{"compound": "Cu1 Ga1 Tm1", "space_group": "Imm2", "system": "temperature: 1200", "method": "PET-OMat, by heating in classical dynamics", "T_s (first symmetry-changing transition of the MD-averaged structure, universal ML potential) [K]": 862}
{"compound": "CdAl2GeN4", "space_group": "Pmn21", "method": "DFT-r2SCAN", "density ρ [g cm⁻³]": 5.23, "energy relative to competing phases [meV per atom]": 24, "crystal binding energy relative to isolated atoms [eV/atom]": 4.75}
{"compound": "Al1 B15 Co8 O32", "space_group": "P1", "method": "r2SCAN+U", "maximum local magnetic moment [μ_B]": 2.63, "saturation magnetization [T]": 0.00, "energy by which FM order is favored over the best competing order [meV per magnetic atom]": -5}
{"compound": "In1 Sb1 Se1", "space_group": "P2₁/m", "system": "scheme: MBD-FI, parts: layers", "method": "HSE06 without dispersion (on r2SCAN+rVV10's structures)", "exfoliation energy (HSE06, no vdW correction) [meV Å⁻²]": 3.9}
{"compound": "Ge1 Sc1 Zn2", "space_group": "P4/mmm", "system": "(113) surface plane", "method": "r2SCAN+rVV10", "surface energy per unit area [J m⁻²]": 1.32}
{"compound": "kesterite Ag₂ZnGeSe₄", "method": "r2SCAN+rVV10", "density ρ [g cm⁻³]": 5.69, "energy relative to competing phases [meV per atom]": 6, "crystal binding energy relative to isolated atoms [eV/atom]": 3.24}
{"compound": "Bi(N₃)₃ (bismuth triazide)", "space_group": "P1̄", "method": "DFT-r2SCAN", "net magnetic moment μ [μB per atom]": 0.00}
{"compound": "GeS₂ (germanium disulfide)", "space_group": "P4₂/nmc", "method": "HSE06+D3", "enthalpy of formation [eV/atom]": -0.38, "experiment": "GeS2 (phase not stated): formation enthalpy -125.4 kJ/mol (298 K)"}
{"compound": "Ag1 Al1 Cd2 Se4", "space_group": "I4̄2m", "method": "r2SCAN+rVV10", "formation energy of the most stable exchange antisite pair [eV]": 0.32}
{"compound": "InTaO₄ (indium tantalate)", "space_group": "Cmcm", "method": "DFT-r2SCAN", "density ρ [g cm⁻³]": 6.73, "energy relative to competing phases [meV per atom]": 183, "crystal binding energy relative to isolated atoms [eV/atom]": 6.07}
{"compound": "Mo3 W1", "space_group": "Fm3̄m", "system": "Crᵢ center", "method": "DFT-r2SCAN", "volume occupied by a single inserted Cr atom [Å³]": 18.9, "change in total magnetization of the cell upon insertion of one Cr atom [μ_B]": 0.00}
{"compound": "P2 Sc3 Se1", "space_group": "P3̄m1", "method": "DFT-r2SCAN", "density ρ [g cm⁻³]": 3.95, "energy relative to competing phases [meV per atom]": 9, "crystal binding energy relative to isolated atoms [eV/atom]": 5.38, "total density of states (TDOS) at E_F [per eV per atom]": 0.24}
{"compound": "Ru1 V8", "space_group": "I4/mmm", "method": "DFT-r2SCAN", "net magnetic moment μ [μB per atom]": 0.00}
{"compound": "TiPt2", "space_group": "Immm", "system": "(013) surface", "method": "the study of adsorption in HSE06+D4 (starting from r2SCAN's structures)", "ΔE_ads of O (HSE06-D4) [eV]": -1.912}
{"compound": "Ge1 O2 Sr1", "space_group": "Pmmn", "method": "r2SCAN+rVV10", "calculated energy band gap [eV]": 2.17}
{"compound": "Ba1 Hg7 S16 Sr8", "space_group": "P1̄", "method": "HSEsol", "calculated energy band gap [eV]": 2.76}
{"compound": "Ag2 F4 Zn1", "space_group": "Pbam", "method": "r2SCAN+rVV10", "density ρ [g cm⁻³]": 6.61, "energy relative to competing phases [meV per atom]": 1, "crystal binding energy relative to isolated atoms [eV/atom]": 3.43}
{"compound": "HfIrGa", "space_group": "Pnma", "method": "DFT-r2SCAN", "enthalpy of formation [eV/atom]": -0.88}
{"compound": "Bi1 In1 Li2", "space_group": "Fm3̄m", "system": "(100) surface plane", "method": "r2SCAN+rVV10", "surface energy per unit area [J m⁻²]": 0.52}
{"compound": "C2 V3", "space_group": "Cmcm", "method": "DFT-r2SCAN", "enthalpy of formation [eV/atom]": -0.59}
{"compound": "Hf3Sb", "space_group": "I-4", "method": "DFT-PBEsol", "incompressibility [GPa]": 123}
{"compound": "In1 V7", "space_group": "I4/mmm", "method": "DFT-PBEsol", "shear modulus μ [GPa]": 48, "E [GPa]": 132}
{"compound": "Ga3 Mg3 Ni1", "space_group": "P6̄2m", "method": "DFT-r2SCAN", "enthalpy of formation [eV/atom]": -0.10}
{"compound": "Hf₂N (dihafnium nitride)", "space_group": "Pnnm", "method": "DFT-r2SCAN", "incompressibility [GPa]": 199}